Crystal  Space group  Theory  Average Sr Bader charge [e]  Average Ir Bader charge [e]  Average Ta Bader charge [e]  Average O Bader charge [e]
strontium iridium tantalum oxide (Sr₂IrTaO₆)  C2/m, monoclinic  r2SCAN  1.64  1.52  2.92  -1.29